Simulation summary

compound  space group  system  method  remark  formation energy [eV]
PdCu4In  F-43m, No. 216  neutral H_i, 24-atom simulation cell, with respect to the elemental phases  AM05  doubtful: it includes the strain energy of another functional's geometry  0.12
Pd6AgBi  P4/mmm, No. 123  neutral Ag_Bi, 32-atom simulation cell, with respect to the elemental phases  PBEsol  -  1.29
cubic perovskite strontium ferrate(IV)  -  neutral v_O, 35-atom simulation cell, with respect to the elemental phases  r2SCAN  -  1.59
HfTiSi  Pnma, No. 62  neutral Ti_i, 24-atom simulation cell, with respect to the elemental phases  TPSS  doubtful: it includes the strain energy of another functional's geometry  4.36
Be2Hf  P6/mmm, No. 191  neutral v_Be, 36-atom supercell, Hf-rich conditions  PBEsol  -  1.47
AgCu6  R-3, No. 148  neutral Cu_Ag, 28-atom supercell, Cu-rich conditions  PBEsol  -  0.11
Co5Se8  I-4m2, No. 119  neutral H_i, 26-atom supercell, Se-rich conditions  r2SCAN  -  0.10
LiLa2FeO6  R-3, No. 148  neutral v_Fe, 40-atom simulation cell, with respect to the elemental phases  HSE06  not the ground state; doubtful: it includes the strain energy of another functional's geometry  9.96